DFT results

SiC (silicon carbide) (space group Cm) / Tersoff (force field) / enthalpy of mixing ΔH_mix with respect to pure C2/m silicon and C2/m carbon: -407.9 meV per atom